With r²SCAN+rVV10//rev-vdW-DF2, we obtain for C2H4(ad) → 2 CH2(ad) on RuSi(110) (CsCl type, Ru/Si-terminated) (remark: the same calculation in rev-vdW-DF2 missed its lab check) a transition-state energy relative to the adsorbed reactant of 2.14 eV and an ETS relative to the gas-phase reactant of 1.05 eV.
Calculations on the bond scission of adsorbed CH3CH2C(O)CCHC that gives CH3CHC(O)CCHC* and H* on molybdenum (110) with r²SCAN+rVV10//rev-vdW-DF2 (remark: the same calculation in rev-vdW-DF2 missed its lab check) yield a transition-state energy relative to the adsorbed reactant of 0.71 eV.
With RPBE//rev-vdW-DF2, we obtain for cleavage of NH2* into NH* and H* on Ir(111) with 7.8 NH per nm² preadsorbed (slab cell with a surface area of 1.03 nm²) (remark: the barrier may be far too high, as the path may not begin at the reactant's lowest pose; the layer rearranges into a higher form than its reference, and a lower one may exist; the barrier may be too low, as DFT didn't follow the whole path) a transition-state energy relative to the adsorbed reactant of 1.81 eV, a reverse activation energy relative to the separately adsorbed products of 1.08 eV and an ETS(covered) − ETS(clean), both relative to the gas phase of 1.38 eV.
With r²SCAN+rVV10//rev-vdW-DF2, we obtain for decomposition of adsorbed CCHCCHCC to adsorbed CCHCC and adsorbed CHC on the Ru(10-15) surface (remark: the same calculation in rev-vdW-DF2 missed its lab check) a transition-state energy relative to the adsorbed reactant of 0.97 eV.
Calculations on the reaction Co(tmeda)(C2H5)Cl* → Co(tmeda)(C2H4)Cl* + H* on Al/Co-terminated CoAl(110) (tmeda: tetramethylethylenediamine) with rev-vdW-DF2 (remark: this method missed its lab check; the program warned about an electronic state) yield a transition-state energy relative to the adsorbed reactant of 0.27 eV.
With rev-vdW-DF2, we obtain for the reaction Al(CH3)(Cp)* → Al(CH3)* + (Cp)* on Al-terminated Al3Ti(110) (remark: this method missed its lab check) a transition-state energy relative to the adsorbed reactant of 0.25 eV.
With r²SCAN+rVV10//rev-vdW-DF2, we obtain for the reaction cyclo[CH(Si)CHCHCHCH]* → (Cp)* + Si* on Si-terminated CoSi2(111) (remark: the same calculation in rev-vdW-DF2 missed its lab check) a transition-state energy relative to the adsorbed reactant of 0.83 eV.
Calculations on H transfer from adsorbed Si3H8 to the Mo/Si-terminated tetragonal MoSi2(110) surface to give SiH3SiH2SiH2* and H* with rev-vdW-DF2 (remark: this method missed its lab check; an adsorbate has partly split; it probably has a faster way to split) yield a transition-state energy relative to the adsorbed reactant of 0.91 eV.
With rev-vdW-DF2, we obtain for cyclo[C(CH2CH3)(SiH2)CHCHCHCH]* decomposition to adsorbed ethylcyclopentadienyl and SiH2* over Ni/Si-terminated NiSi(111) (remark: this method missed its lab check; a lower path, on which other bonds change too, may exist) a transition-state energy relative to the adsorbed reactant of 0.96 eV.
With rev-vdW-DF2, we obtain for loss of one Cl atom from adsorbed Al(CH3)2ClF to the surface, forming Al(CH3)2F* and Cl*, on Al-terminated Al3Ta(110) (remark: this method missed its lab check) a transition-state energy relative to the adsorbed reactant of 0.64 eV.
Calculations on decomposition of surface-bound Cu(P(CH3)3) to adsorbed Cu and adsorbed P(CH3)3 on copper (111) with r²SCAN+rVV10//rev-vdW-DF2 (remark: the same calculation in rev-vdW-DF2 missed its lab check) yield a transition-state energy relative to the adsorbed reactant of 0.63 eV.
Calculations on the transfer of one CH3CH(CH3)O ligand from adsorbed Al(CH3CH(CH3)O)(C2H5) to the Al-terminated γ-TiAl(110) surface to leave adsorbed Al(C2H5) with rev-vdW-DF2 (remark: this method missed its lab check) yield a transition-state energy relative to the adsorbed reactant of 0.52 eV.
Calculations on the reaction Ta(NH)Cl* → Ta(NH)* + Cl* on N-terminated ε-TaN(10-11) with r²SCAN+rVV10//rev-vdW-DF2 (remark: the same calculation in rev-vdW-DF2 missed its lab check) yield a transition-state energy relative to the adsorbed reactant of 0.67 eV.
Calculations on the surface reaction Rh(CH2CHCH2)3_ads → Rh(CH2CHCH2)2_ads + CH2CHCH2_ads on Rh(111) with a H precoverage of 5.1 × 10¹⁴ atoms/cm² (slab cell with a surface area of 1.57 nm²) with optB88-vdW//rev-vdW-DF2 (remark: the same calculation in rev-vdW-DF2 missed its lab check on clean surfaces' barriers; only an estimate, as no saddle converged) yield a transition-state energy relative to the adsorbed reactant of 0.33 eV.
With RPBE//rev-vdW-DF2, we obtain for scission of CH3CHCH* into CH3CCH* and H* on Si-terminated MnP-type RhSi(011) (cell axes ordered b < a < c) a transition-state energy relative to the adsorbed reactant of 1.35 eV.
With RPBE//rev-vdW-DF2, we obtain for the reaction cyclo[CH(SiCl3)CHCHCHCH]* → (Cp)* + SiCl3* on Si-terminated Mo3Si(110) (remark: the reactant is unbound in this method, so this means little) a transition-state energy relative to the adsorbed reactant of 0.91 eV.
With optB88-vdW//rev-vdW-DF2, we obtain for the elementary step W(OH)* + * → WO* + H* on tetragonal WSi2(112) with Si termination (remark: the same calculation in rev-vdW-DF2 missed its lab check; the barrier may be too low, as DFT didn't follow the whole path) a transition-state energy relative to the adsorbed reactant of 1.26 eV.
Calculations on Ti(NH2)Br* dissociation to Ti(NH2)* + Br* on the TiN(100) surface exposing both N and Ti with optB88-vdW//rev-vdW-DF2 (remark: the same calculation in rev-vdW-DF2 missed its lab check; the top lies below the separated reactants or products) yield a transition-state energy relative to the adsorbed reactant of 1.41 eV.
With r²SCAN+rVV10//rev-vdW-DF2, we obtain for the bond scission of adsorbed CH3CHCHC that gives CH3CCHC* and H* on nickel (111) (remark: the same calculation in rev-vdW-DF2 missed its lab check) a transition-state energy relative to the adsorbed reactant of 0.47 eV.
Calculations on the reaction CH3NH* → CH3N* + H* on Hf/N-terminated HfN(100) with optB88-vdW//rev-vdW-DF2 (remark: the same calculation in rev-vdW-DF2 missed its lab check; the program warned about an electronic state) yield a transition-state energy relative to the adsorbed reactant of 1.57 eV.
With optB88-vdW//rev-vdW-DF2, we obtain for the reaction Al(CH3)2(Cp)* → Al(CH3)2* + (Cp)* on Al/Ir-terminated IrAl(110) (remark: the same calculation in rev-vdW-DF2 missed its lab check) a transition-state energy relative to the adsorbed reactant of 0.49 eV and an ETS relative to the gas-phase reactant of -2.26 eV.
Calculations on the reaction Ni(iPr-amd)2* → Ni(CH3CH(CH2)NC(CH3)NCH(CH3)CH3)(iPr-amd)* + H* on Al/Ni-terminated NiAl(110) (iPr-amd: N,N'-diisopropylacetamidinate) with RPBE//rev-vdW-DF2 (remark: the reactant is unbound in this method, so this means little) yield a transition-state energy relative to the adsorbed reactant of 1.24 eV.
With rev-vdW-DF2, we obtain for the reaction COH* → CO* + H* on Ni-terminated δ-Ni2Si(100) (axes b < a < c) (remark: this method missed its lab check) a transition-state energy relative to the adsorbed reactant of 0.49 eV.
Calculations on loss of one H atom from adsorbed CH3NCH2 to the surface, forming CH3NCH* and H*, on Si-terminated TiSi2 (C54) (111) with RPBE//rev-vdW-DF2 yield a transition-state energy relative to the adsorbed reactant of 0.99 eV and an ETS relative to the gas-phase reactant of 0.22 eV.
Calculations on the reaction Cu(hfac)(vtms)* → Cu(CF3C(O)CC(CF3)O)(vtms)* + H* on Al-terminated θ-CuAl2(001) precovered with 5.5 CH3 per nm² (1.83 nm² cell, hfac: hexafluoroacetylacetonate, vtms: vinyltrimethylsilane, SiC5H12) with rev-vdW-DF2 (remark: this method missed its lab check on clean surfaces' barriers; the surface itself rearranges; the layer rearranges into a higher form than its reference, and a lower one may exist; it may split as it lands) yield a transition-state energy relative to the adsorbed reactant of 2.10 eV.
Calculations on the dissociation of adsorbed CCCCC into adsorbed CCC and C2 on the Al-terminated RuAl(100) surface with rev-vdW-DF2 (remark: this method missed its lab check) yield a transition-state energy relative to the adsorbed reactant of 1.53 eV.
Calculations on the reaction HBr* → Br* + H* on Si-terminated TiSi(210) (axes b < c < a) with rev-vdW-DF2 (remark: this method missed its lab check; the saddle is mainly another motion than the bond's breaking) yield a transition-state energy relative to the adsorbed reactant of 0.05 eV and an ETS relative to the gas-phase reactant of -0.48 eV.
With RPBE//rev-vdW-DF2, we obtain for the reaction N2* → 2 N* on Co/Si-terminated CoSi(100) precovered with 15.4 Si per nm² (slab cell with a surface area of 1.17 nm²) (remark: the surface itself rearranges) a transition-state energy relative to the adsorbed reactant of 1.55 eV, a reverse activation energy relative to the separately adsorbed products of 3.35 eV and an ETS relative to the gas-phase reactant of 1.62 eV.
With r²SCAN+rVV10//rev-vdW-DF2, we obtain for the formation of CHNH2* and H* from CH2NH2* on the Mo/N-terminated β-Mo2N(001) slab (remark: the same calculation in rev-vdW-DF2 missed its lab check; the program warned about an electronic state) a transition-state energy relative to the adsorbed reactant of 0.76 eV.
With rev-vdW-DF2, we obtain for the bond scission of adsorbed CH3NH2 that gives CH2NH2* and H* on tungsten (110) (remark: this method missed its lab check) a transition-state energy relative to the adsorbed reactant of 0.70 eV and an ETS relative to the gas-phase reactant of -0.69 eV.
With optB88-vdW//rev-vdW-DF2, we obtain for CN(ads) → C(ads) + N(ads) over Si-terminated NbSi2 (10-12) (remark: the same calculation in rev-vdW-DF2 missed its lab check; the surface itself rearranges; a much lower path may exist) a transition-state energy relative to the adsorbed reactant of 1.38 eV.
With RPBE//rev-vdW-DF2, we obtain for the reaction Al(C2H5)(acac)* → Al(acac)* + C2H5* on Al/Sc-terminated Al3Sc(111) (acac: acetylacetonate) a transition-state energy relative to the adsorbed reactant of 0.55 eV.